DFT results

Ta$_4$C$_2$AsP (space group No. 187)
functional: r2SCAN meta-GGA
remark: metallic, and in good metals electrons carry most of the heat
bulk/shear modulus ratio: 1.66
compressional wave velocity: 5.84 km/s
transverse elastic wave velocity v$_t$: 3.37 km/s
Debye-averaged speed of sound: 3.74 km/s
θ$_D$: 464 K
κ$_L$,min: 1.2 W/mK